Calculations on Mo(C6H6)2 adsorbed on amorphous SiO2 with 2.1 OSiMe3 and 2.1 OH per nm² (coverage 0.69 per nm², intact) with HSE06-D3//r2SCAN+rVV10 (remark: not checked against measurements; one small patch, and a learned potential made the glass; the surface is metastable, as it has a lower form) yield an adsorption energy (negative if bound) of -0.94 eV.